When N2O on F-functionalized α-cristobalite SiO2(101) (4.9 F per nm²) (molecular adsorption, coverage 0.61 nm⁻²) is calculated with r2SCAN+rVV10, the shortest non-bonded adsorbate O to surface Si distance is 3.37 Å, the largest change in N-O bond length on adsorption is 0.004 Å and the maximum adsorption-induced N–N bond length change is -0.002 Å.